Computed values

We ran r²SCAN on NaEuP2O7 in P21/c and found that its elastic constant (C44) is 34.7 GPa, its elastic constant (C55) is 40.3 GPa, its elastic constant (C66) is 34.0 GPa, its elastic constant (C15) is -9.8 GPa, its elastic constant (C25) is 3.7 GPa and its elastic constant (C35) is 1.3 GPa.

We ran r²SCAN on Ba3CoN3 in P63/m and found that its elastic constant (C11) is 49.0 GPa, its elastic constant (C12) is 11.6 GPa, its elastic constant (C13) is 35.6 GPa, its elastic constant (C33) is 99.8 GPa and its elastic constant (C44) is 20.2 GPa.

We ran r²SCAN on magnesium tin nitride (MgSnN2) in I-42d and found that its elastic constant (C11) is 176 GPa, its elastic constant (C12) is 106 GPa, its elastic constant (C13) is 114 GPa, its elastic constant (C33) is 183 GPa, its elastic constant (C44) is 103 GPa and its elastic constant (C66) is 95.3 GPa.

We ran r²SCAN+rVV10 on AgNbS3 in P-1 and found that its elastic constant (C24) is 4.6 GPa, its elastic constant (C25) is 1.4 GPa, its elastic constant (C26) is -2.0 GPa, its elastic constant (C34) is -1.5 GPa, its elastic constant (C35) is -0.3 GPa and its elastic constant (C36) is -2.9 GPa.

We ran r²SCAN on Ca2Ir2InSn3 in Cm and found that its elastic constant (C46) is -0.2 GPa.

We ran r²SCAN on LaRuIn in C2/m and found that its elastic constant (C11) is 80.9 GPa, its elastic constant (C12) is 59.2 GPa, its elastic constant (C13) is 48.2 GPa, its elastic constant (C22) is 91.8 GPa, its elastic constant (C23) is 54.8 GPa and its elastic constant (C33) is 148 GPa.

When MnH10C8O12 in P-1 is calculated with r²SCAN+U+rVV10, the elastic constant (C24) is 15.5 GPa, the elastic constant (C25) is -5.6 GPa, the elastic constant (C26) is -27.0 GPa, the elastic constant (C34) is 16.3 GPa, the elastic constant (C35) is 7.5 GPa and the elastic constant (C36) is -0.3 GPa.

We ran r²SCAN on La2AlSi in Amm2 and found that its elastic constant (C11) is 119 GPa, its elastic constant (C12) is 34.3 GPa, its elastic constant (C13) is 25.4 GPa, its elastic constant (C22) is 92.3 GPa, its elastic constant (C23) is 38.6 GPa and its elastic constant (C33) is 109 GPa.

We ran r²SCAN+rVV10 on InSnSe3 in P-1 and found that its elastic constant (C24) is -3.2 GPa, its elastic constant (C25) is 0.6 GPa, its elastic constant (C26) is -2.2 GPa, its elastic constant (C34) is -22.9 GPa, its elastic constant (C35) is -2.2 GPa and its elastic constant (C36) is 1.4 GPa.

We ran r²SCAN+rVV10 on C12H13N3O in P-1 and found that its elastic constant (C44) is 5.7 GPa, its elastic constant (C55) is 8.5 GPa, its elastic constant (C66) is 8.2 GPa, its elastic constant (C14) is -2.5 GPa, its elastic constant (C15) is 4.3 GPa and its elastic constant (C16) is -2.4 GPa.

We ran r²SCAN on AgInSiS4 in I-4 and found that its elastic constant (C16) is -0.4 GPa.

We ran r²SCAN+rVV10 on Ba4SrTe5 in I4/mmm and found that its elastic constant (C11) is 57.2 GPa, its elastic constant (C12) is 32.5 GPa, its elastic constant (C13) is 9.2 GPa, its elastic constant (C33) is 80.9 GPa, its elastic constant (C44) is 12.4 GPa and its elastic constant (C66) is 35.7 GPa.